crystal, space group, case, method, remark, electron affinity χ [eV]
ScBiSb2Se6, -, 2D sheet, DFT (LDA), doubtful, 4.78
BaCaGe, "Pnma, no. 62", "(100) surface plane, 17.0 Å film", hybrid DFT (HSE06), -, 3.65
Ba2Sn3O8, "C2/m, no. 12", "(110) surface plane, 17.1 Å film", HSE12, -, 2.13
H3OBr, "R3m, no. 160", "2D sheet, 3 layers", r2SCAN+D3(BJ), doubtful, 3.15
Ba2Zn2O2SeTe, "P3m1, no. 156", "(11-20) surface plane, 8.4 Å film", hybrid DFT (HSE06), -, 1.74
ScInAl2N4, C2/m, "(010) surface, 6.1 Å film", DFT-PBEsol, -, 3.75
Sc3BiS6, "P2_1/m, no. 11", "(010) surface plane, 7.5 Å film", TM, -, 4.09
Hf5S7Se3, "Cm, no. 8", "2D sheet, 1 layer", HISS, -, 4.85
In4GaP3As2, "Imm2, no. 44", "(100) surface plane, 4.1 Å film", hybrid DFT (HSE06), -, 3.41
BaMgY2O5, "Immm, no. 71", "(100) surface plane, 5.6 Å film", mBEEF, -, 1.80
scheelite lutetium phosphate, -, "(001) surface plane, 13.7 Å film", hybrid DFT (HSE06), -, 1.71
WSi3C4, "Cm, no. 8", "(010) surface plane, 6.2 Å film", hybrid DFT (HSE06), doubtful: this k-mesh is coarse for a metal, 4.39
Hf2N2Se, "P6_3/mmc, no. 194", "(11-20) surface plane, 3.6 Å film", DFT-PBEsol, -, 4.57
MgCdSSe, Pmn21, "(100) surface, 4.2 Å film", DFT (r2SCAN), -, 3.31
Ti2N2S, "Cmc2_1, no. 36", "(010) surface plane, 5.9 Å film", hybrid DFT (HSE06), -, 3.34
Ca3N2, C2/m, "(100) surface, 12.1 Å film", hybrid DFT (HSE06), -, 1.75
ZrS2I2, "C2/m, no. 12", "2D sheet, 2 layers", DFT (LDA), -, 4.73
FrLiZnPo2, "I-4m2, no. 119", "(100) surface plane, 4.6 Å film", DFT (r2SCAN), -, 2.98
SrIn2I4, "C2/m, no. 12", "(001) surface plane, 16.4 Å film", hybrid DFT (HSE06), -, 2.69
HfSnPtSe6, "Cm, no. 8", "2D sheet, 2 layers", DFT-PBEsol, -, 4.80
Tl2ReCl6, "Fm-3m, no. 225", "(111) surface plane, 16.9 Å film", DFT-PBEsol, not the ground state, 4.91
ZrSnS3Se, "Pmn2_1, no. 31", "2D sheet, 3 layers", rMS-RPBEl, doubtful, 5.89
InGa2Te3, "C2/m, no. 12", "2D sheet, 1 layer", r2SCAN+D3(BJ), -, 3.61
Cu2InAlTe4, "I-42m, no. 121", "(100) surface plane, 12.2 Å film", HISS, -, 3.59